- La2Y3ScTe6 [C2/m]: HSE03 electronic density of states near the Fermi level (within about 0.4 eV) 0.576 states/eV per atom
- ThIrBi, (110) slab, approximately 7 Å thick, with Sc on the outermost Th sites: DFT-PBEsol work function φ 3.98 eV
- Pu [Fddd], (010) surface, 12.4 Å film: r²SCAN+SOC electronic density of states near the Fermi level (within about 0.2 eV) 2.216 states/eV per atom
- IrNiSe4 [C2/m], nanosheet, 1-layer: r²SCAN+rVV10 formation energy -0.19 eV/atom